1. Fe2O3 [Pna2_1, no. 33]: r2SCAN+U rms displacement of Fe along the a axis at 298 K 0.067 angstrom, rms displacement of Fe along the b axis at 298 K 0.071 angstrom, root-mean-square displacement of iron along the c axis at 298 K 0.069 angstrom, rms displacement of O along the a axis at 298 K 0.077 angstrom, rms displacement of O along the b axis at 298 K 0.081 angstrom, root-mean-square displacement of oxygen along the c axis at 298 K 0.081 angstrom